DFT results

With r²SCAN shifted to the HSE06 gap, we obtain for InGa2AlS6 in C2/c a calculated onset–gap separation (E_onset − E_gap) of 0.20 eV, an absorption threshold for vertical transitions at α = 10 μm⁻¹ of 3.78 eV, an α_direct at λ = 589 nm of 0.00 per μm and a limiting efficiency of a 0.5-micrometre-thick solar cell based on the direct absorption spectrum of 12.6 %.